G0W0@ωB97X-D3(BJ)//ωB97X-D3(BJ) gives gaseous CoCp(C2Me2) (name: (2-butyne)(cyclopentadienyl)cobalt) (remark: not checked against measurements; a ground state's spin is unsure) a binding energy of occupied level 25 (counted from the highest, with levels of like energy grouped) of 14.8 eV, a binding energy of occupied level 26 (counted from the highest, with levels of like energy grouped) of 14.9 eV, a binding energy of occupied level 27 (counted from the highest, with levels of like energy grouped) of 16.2 eV, a binding energy of occupied level 28 (counted from the highest, with levels of like energy grouped) of 17.2 eV, a binding energy of occupied level 29 (counted from the highest, with levels of like energy grouped) of 17.6 eV and a binding energy of occupied level 30 (counted from the highest, with levels of like energy grouped) of 22.0 eV. G0W0@ωB97X-D3(BJ)//ωB97X-D3(BJ) gives gaseous Co(MeCp)2 (name: bis(methylcyclopentadienyl)cobalt) (remark: not checked against measurements) a binding energy of occupied level 25 (counted from the highest, with levels of like energy grouped) of 14.6 eV, a binding energy of occupied level 26 (counted from the highest, with levels of like energy grouped) of 14.8 eV, a binding energy of occupied level 27 (counted from the highest, with levels of like energy grouped) of 16.6 eV, a binding energy of occupied level 28 (counted from the highest, with levels of like energy grouped) of 17.5 eV, a binding energy of occupied level 29 (counted from the highest, with levels of like energy grouped) of 17.8 eV and a binding energy of occupied level 30 (counted from the highest, with levels of like energy grouped) of 21.1 eV. G0W0@ωB97X-D3(BJ)//ωB97X-D3(BJ) gives gaseous NbCl5(thf) (name: pentachloro(tetrahydrofuran)niobium) (remark: not checked against measurements) a binding energy of occupied level 25 (counted from the highest, with levels of like energy grouped) of 24.4 eV, a binding energy of occupied level 26 (counted from the highest, with levels of like energy grouped) of 24.6 eV, a binding energy of occupied level 27 (counted from the highest, with levels of like energy grouped) of 24.7 eV, a binding energy of occupied level 28 (counted from the highest, with levels of like energy grouped) of 25.3 eV, a binding energy of occupied level 29 (counted from the highest, with levels of like energy grouped) of 25.7 eV and a binding energy of occupied level 30 (counted from the highest, with levels of like energy grouped) of 33.1 eV. G0W0@ωB97X-D3(BJ)//ωB97X-D3(BJ) gives gaseous WOCl4(py) (name: tetrachlorooxo(pyridine)tungsten) (remark: not checked against measurements) a binding energy of occupied level 25 (counted from the highest, with levels of like energy grouped) of 24.7 eV, a binding energy of occupied level 26 (counted from the highest, with levels of like energy grouped) of 24.8 eV, a binding energy of occupied level 27 (counted from the highest, with levels of like energy grouped) of 25.2 eV, a binding energy of occupied level 28 (counted from the highest, with levels of like energy grouped) of 26.1 eV, a binding energy of occupied level 29 (counted from the highest, with levels of like energy grouped) of 29.0 eV and a binding energy of occupied level 30 (counted from the highest, with levels of like energy grouped) of 30.1 eV. G0W0@ωB97X-D3(BJ)//ωB97X-D3(BJ) predicts that gaseous NiH(iPr-amd) (name: (N,N'-diisopropylacetamidinato)hydridonickel) (remark: not checked against measurements) has a binding energy of occupied level 25 (counted from the highest, with levels of like energy grouped) of 12.8 eV, a binding energy of occupied level 26 (counted from the highest, with levels of like energy grouped) of 13.5 eV, a binding energy of occupied level 27 (counted from the highest, with levels of like energy grouped) of 13.6 eV, a binding energy of occupied level 28 (counted from the highest, with levels of like energy grouped) of 13.7 eV, a binding energy of occupied level 29 (counted from the highest, with levels of like energy grouped) of 13.7 eV and a binding energy of occupied level 30 (counted from the highest, with levels of like energy grouped) of 13.7 eV. G0W0@ωB97X-D3(BJ)//ωB97X-D3(BJ) gives gaseous Mo(acac) (name: (acetylacetonato)molybdenum) (remark: not checked against measurements; a ground state's spin is unsure) a binding energy of occupied level 25 (counted from the highest, with levels of like energy grouped) of 31.5 eV.